DFT results

crystal	space group	system	theory	remark	result
Bi2Sn2La5	Cmce	-	r2SCAN meta-GGA	-	total magnetic moment per atom 0.10 μ_B/atom
Rb3Ge4 (101)	P-4	-	r2SCAN meta-GGA	perhaps lowered by a distortion	specific surface energy 0.19 J m⁻²
ZrPd5Te	P4/mmm	(001) surface	RPBE	-	RPBE ΔE_ads(*H) -0.17 eV; RPBE ΔE_ads(*S) -0.501 eV; ΔE_H* − ΔE_S* (RPBE) 0.33 eV
PdBi24Sb7S48	P1	-	r²SCAN+rVV10	-	modulus of rigidity (G) 11 GPa; Young's modulus 30 GPa
RuMgLa2O6	R-3	Ag interstitial defect	r2SCAN meta-GGA	-	Eb of one added Ag atom -5.42 eV; change in cell volume induced by one extra silver atom 25.2 Å^3; difference in total cell magnetic moment (with minus without one interstitial Ag atom) -1 μB
Bi8Cu3Pr4 (102)	P-4m2	-	r2SCAN meta-GGA	-	specific surface energy 0.68 J m⁻²
PtRh4	Immm	-	r2SCAN meta-GGA	-	V/N 14.0 Å³/atom
Cu2SiTe3	Cc	neutral missing Cu atom	r²SCAN+rVV10	-	ΔM_tot per vacancy 0.00 μB